B2GP-PLYP-D3(BJ)//ωB97X-D3(BJ) gives the gas-phase dissociation GaMe(NH2)2 → GaMe(NH2) + NH2 (remark: not checked against measurements) a D_0 of 3.87 eV.

ωB97X-D3(BJ) predicts that gaseous Rh(NO)⁻ (doublet, anion of: nitrosylrhodium) has a net atomic charge of rhodium in the Hirshfeld scheme of -0.56 e, a Hirshfeld charge on the nitrosyl ligand of -0.44 e, a Hirshfeld atomic spin population of rhodium of 0.80 and a Hirshfeld spin population on the nitrosyl ligand of 0.20.

B2GP-PLYP-D3(BJ)//ωB97X-D3(BJ) predicts that the gas-phase dissociative electron attachment e⁻ + LaCl2(OiPr) → LaCl2 + OiPr⁻ (remark: not checked against measurements) has a thermodynamic energy threshold E<sub>thr</sub> at 0 K of 3.27 eV.

harmonic transition-state theory on r2SCAN+rVV10//rev-vdW-DF2 gives MoO<sub>2</sub>Cl* → MoOCl* + O* on Mo(321) (remark: the same calculation in rev-vdW-DF2 missed its lab check on barriers) a 200 °C forward rate constant, log10(k/s⁻¹) of 8.7, a 300 °C forward rate constant, log10(k/s⁻¹) of 9.4, a 400 °C forward rate constant, log10(k/s⁻¹) of 9.9 and a log10 of the site-normalized backward rate constant in s⁻¹ at unit coverages, 300 °C of 5.2.

r2SCAN+rVV10 gives polar orthorhombic (Pca21) HfO2 with In on 12.5% of the cation sites and Ta on 12.5% of the cation sites (stress-free, one quasi-random Hf24In4Ta4O64 cell) a unit-cell volume per cation site of 33.07 Å3 and an average anion off-centering along the polar direction, relative to the fluorite sites of 0.283 angstrom.

r²SCAN gives an O atom (bonded to 2 Ga and 1 Zn; 3.07 Å from the defect) at interstitial H (charge +1; as a hydroxyl; nearest metals Ga at 2.4 Å, In at 2.6 Å, Zn at 2.8 Å, Ga at 3.2 Å and Zn at 3.3 Å) in amorphous InGaZnO4 of low density (4.75 g/cm³) (remark: not checked against measurements; a learned potential made the glass; without the cell's charged background, about 0.2 eV higher per unit of positive charge; with the core hole its sign may differ) an initial-state O 1s core-level shift (CLS) from the mean O binding energy in the defect-free film of 0.41 eV and an O 1s binding energy shift without final-state effects, relative to the same atom in the absence of the defect of 0.76 eV.

r²SCAN gives an O atom (of a hydroxyl; neighbours In at 2.24 Å (which has 6 O), In at 2.32 Å (3 O), In at 2.38 Å (6 O); H at 0.984 Å; 0.98 Å from the defect) at interstitial H (charge -1; as a hydroxyl; nearest metals In at 2.4 Å, In at 2.5 Å, In at 2.6 Å, In at 2.9 Å and In at 3.1 Å) in amorphous In-Ga-Zn oxide (In:Ga:Zn = 10:1:1) (remark: such values missed their lab check; a learned potential made the glass; it may ionize in a larger cell; metals trap two of the electrons, and in HSE06 such forms are almost never as stable as charge +1) an electric quadrupole coupling constant C_Q of the O-17 nucleus of -5.15 MHz and a η (EFG) of 0.29.

r2SCAN+rVV10 predicts that an inhibitor layer of 1,3-diisopropylimidazol-2-ylidene (bound by IiPr + H* → C9H17N2*) on methylated a-SiO<sub>2</sub> (SiOCH model) with 2.8 Si-CH<sub>3</sub> and 1.4 OH per nm² (lateral cell area: 1.45 nm²) (remark: this method missed its lab check on layers' densities and losses; one more molecule would fit; one patch of a glass that a learned potential made; the slab may have a lower form) has a reaction energy per additional molecule on increasing the coverage from 0 to 0.7 nm⁻² of -1.56 eV and a reaction energy per additional molecule on increasing the coverage from 0.7 to 1.4 nm⁻² of -1.02 eV.

harmonic free energies on RPBE//rev-vdW-DF2 predicts that Si-terminated HfSi(210) (lattice parameters b < c < a) covered with atomic chlorine (simulation cell of 1.07 nm² in the surface plane) (remark: not checked against measurements; rough, and ignores reactions; a lower bound, as no denser layer was counted) has a θ<sub>eq</sub>(200 °C, 10 Pa Cl<sub>2</sub>) of 7.5 per nm², a θ<sub>eq</sub>(300 °C, 10 Pa Cl<sub>2</sub>) of 7.5 per nm² and a θ<sub>eq</sub>(400 °C, 10 Pa Cl<sub>2</sub>) of 7.5 per nm².

r²SCAN gives arsenic on the nitrogen sublattice at a threading mixed dislocation with b = 1/3⟨11-23⟩ in GaN (gallium nitride) (P6<sub>3</sub>mc) (slip vector 1/3⟨11-23⟩, slip plane (1-100), line sense [0001], minimum-energy core found, single defect in a cell 10.4 Å long along the line) (remark: this method missed its lab check in Si; the core shifts or is rebuilt, so it depends on the defects' spacing; may not be converged with the cell's size) a binding energy to the dislocation in charge state 0 (positive = attractive) of 3.90 eV and a binding energy to the dislocation in charge state +1 (positive = attractive) of 4.71 eV.

RPBE on rescaled rev-vdW-DF2 geometries predicts that O in place of one Ru atom 0.8 Å below the stepped Ru(10-15) surface (O relaxes off the site) (remark: the same calculation in rev-vdW-DF2 missed its lab check on pure metals; metastable, as the impurity lies lower away from the site) has an E<sub>sub</sub> (O from H<sub>2</sub>O(g) − H<sub>2</sub>(g), Ru to Ru(s)) of 1.44 eV and a ΔE<sub>seg</sub> (this site minus the equivalent site at 3.9 Å depth) of -2.49 eV.

r2SCAN on HSE06 geometries predicts that a vacancy of Ge next to a vacancy of Ge in diamond-cubic Ge (Fd-3m) (at the measured lattice, charge -2, spin 1, about C2h symmetry, nucleus: Ge with 3 Ge at 2.49 to 2.51 Å, 3.35 Å from the atom with the most spin, mean of 2 alike) (remark: the ground state is unsure; probably depends on the cell's size; the isotropic part lacks core polarization) has a ⁷³Ge isotropic HF parameter a of -54.5 MHz and an anisotropic ⁷³Ge hyperfine coupling constant b (A∥ = a + 2b) of -1.64 MHz.

DD-PBE0 on HSE06 geometries predicts that a vacancy of Sn in rutile SnO2 (P42/mnm) (charge -1, spin 1/2, about C1 symmetry, nucleus: Sn with 6 O at 2.00 to 2.26 Å, 3.07 Å from the atom with the most spin) (remark: the state is in doubt) has a spin density integrated over the atom's Voronoi cell of 0.000 electrons.

r2SCAN+rVV10 gives MoO2Br2 adsorbed on Si(100)-(2×1), with one H on each dimer atom (1.18 nm² cell) a change in the surface-normal dipole moment per cell on adsorption, positive if its positive end is on the vacuum side of -0.02 e Å, a zero-point energy (ZPE) contribution to the adsorption energy of 0.01 eV and a harmonic ΔS of adsorption at 250 °C and 1 bar of -173 J/(mol K).

RPBE + transition-state theory with r2SCAN vibrations predicts that interstitial Si in TiSi (Pnma) (remark: the same calculation in r2SCAN missed its lab check on diffusion in compounds) has a log10 D<sub>d</sub> ∥ c (defect diffusivity in cm²/s, T = 300 °C) of -14.2.

RPBE ΔSCF on r2SCAN+rVV10 geometries gives a surface Ir atom (bonded to 9 Ir, and to 2 C of the adsorbate; 0.1 Å above the adsorbate-free surface's top heavy atom; one of 2 alike) beside intact adsorbed pyridine on bare Ir(111) (coverage 0.98 per nm²) (remark: its lab check passed, but had no case like this) an Ir 4f7/2 core-level binding energy (CLBE, Fermi-level reference, aligned to one measured peak) of 60.62 eV and an Ir 4f7/2 binding energy shift relative to the substrate peak of -0.19 eV.